First-principles data

formula; space group; case; functional; remark; vacuum work function [eV]; experimental value
PtAu(11-20) slab; P-6m2; film thickness 9.7 Å; GGA-PBEsol; -; 5.26; -
B20 CrSi(0 0 1) slab; -; film thickness 6.8 Å; WC; doubtful; 4.39; CrSi (P213): work function = 3.47 eV (298 K)